Zr2InN (R-3m) was studied in r2SCAN meta-GGA, where its electronic density of states near the Fermi level (within about 0.2 eV) equals 0.441 states/eV per atom and its average band velocity magnitude at EF equals 3.943 10⁵ m/s. HfTaAl4 (F-43m) was studied in DFT (PBEsol), where its electronic density of states near the Fermi level (within about 0.2 eV) equals 0.453 states/eV per atom, its Hill-averaged shear modulus GH equals 95.90 GPa, its isotropic Young's modulus in the Voigt–Reuss–Hill (VRH) scheme equals 234.1 GPa, its elastic tensor component C11 equals 283.1 GPa, its elastic tensor component C12 equals 67.98 GPa and its elastic tensor component C44 equals 88.82 GPa.